Task: estimate the r2SCAN meta-GGA result for ZrAsSe (space group C2/m).
Answer: length of lattice vector a 6.402 Å, b-axis lattice constant 12.85 Å, c lattice constant 3.689 Å, crystallographic density D_x 6.566 g/cm^3, mean NN distance 2.655 Å and mean nearest-neighbour (NN) distance of arsenic for a coordination number of 6 2.775 Å

Q: What does r2SCAN meta-GGA give for RhAlF6 (space group R-3)?
A: The length of lattice vector a is 4.851 Å, the c lattice constant is 13.09 Å, the crystallographic density D_x is 4.555 g/cm^3, the mean NN distance is 1.829 Å, the d_min(F–first shell) is 1.807 Å and the longest F bond length in the first coordination shell is 1.981 Å.

Task: estimate the r2SCAN meta-GGA result for PdGaO2 (space group R-3m).
Answer: length of lattice vector a 2.928 Å, c lattice constant 18.22 Å, crystallographic density D_x 7.663 g/cm^3 and mean NN distance 1.984 Å

Task: estimate the r2SCAN meta-GGA result for InLiP (space group P-3m1).
Answer: length of lattice vector a 4.070 Å, c lattice constant 8.755 Å, crystallographic density D_x 4.039 g/cm^3 and mean NN distance 2.576 Å

Experimentally, InS (orthorhombic, Pnnm) has a density of 5.2 g/cm³ (298 K).
Task: estimate the r2SCAN+D3(BJ) result for InS (space group R-3m).
Answer: length of lattice vector a 3.876 Å, c lattice constant 24.44 Å, crystallographic density D_x 4.603 g/cm^3, mean NN distance 2.522 Å and min. NN distance for In 2.522 Å

When unstrained PtTe2 (Cd(OH)2 type, P-3m1) is measured, a = 4.026, c = 5.221 Å (293 K, X-ray powder diffraction).
Q: What does r2SCAN meta-GGA give for 1T-PtTe2 (-2.4% biaxial strain in the (0001) plane)?
A: The length of lattice vector a is 3.949 Å, the mean NN distance is 2.683 Å, the d_min(Pt–first shell) is 2.683 Å and the longest Pt bond length in the first coordination shell is 2.683 Å.

Q: What does r2SCAN meta-GGA give for AgCaSb (space group F-43m)?
A: The length of lattice vector a is 6.798 Å, the crystallographic density D_x is 5.701 g/cm^3 and the mean NN distance is 2.944 Å.

In experiments on unstrained HfS2 (hexagonal, P-3m1), the density is 6.03 g/cm³ (theoretical density).
Q: What does HSE06+D3 give for HfS2 (space group R-3m) (+1% uniaxial strain along [0001])?
A: The length of lattice vector a is 3.617 Å, the c lattice constant is 18.60 Å, the crystallographic density D_x is 5.737 g/cm^3, the mean NN distance is 2.533 Å, the d_min(S–first shell) is 2.533 Å and the longest S bond length in the first coordination shell is 2.533 Å.

Q: What does r2SCAN meta-GGA give for In3PAs2 (space group I-4m2)?
A: The length of lattice vector a is 4.274 Å, the c lattice constant is 18.10 Å, the crystallographic density D_x is 5.277 g/cm^3 and the mean NN distance is 2.607 Å.

Q: What does r2SCAN meta-GGA give for SrHOI (space group P63mc) (-1% biaxial strain in the (0001) plane)?
A: The length of lattice vector a is 4.234 Å, the c lattice constant is 11.57 Å, the crystallographic density D_x is 4.280 g/cm^3, the mean NN distance is 1.885 Å, the d_min(I–first shell) is 3.086 Å and the longest I bond length in the first coordination shell is 3.819 Å.

Q: What does r2SCAN meta-GGA give for PbSnIn2 (space group I-4m2) (+1% uniaxial strain along [010])?
A: The length of lattice vector a is 5.024 Å, the c lattice constant is 8.908 Å, the crystallographic density D_x is 8.207 g/cm^3, the mean NN distance is 3.357 Å, the d_min(In–first shell) is 3.357 Å and the longest In bond length in the first coordination shell is 3.580 Å.

Task: estimate the r2SCAN meta-GGA result for Y2ScPt6Pd3 (space group C2/m) (+0.75% biaxial strain in the (010) plane).
Answer: length of lattice vector a 10.08 Å, b-axis lattice constant 5.674 Å, c lattice constant 7.076 Å, crystallographic density D_x 14.06 g/cm^3, mean NN distance 2.821 Å and d_min(Y–first shell) 2.838 Å